DFT results

Formula  Theory  Remark  ΔE_rxn (species adsorbed separately) [eV]
dissociation of adsorbed CHCHCH(O)CHCCC into adsorbed CCHCH(O)CHCCC and H on Ru(10-11)  r2SCAN+rVV10//rev-vdW-DF2  not checked against measurements  -0.84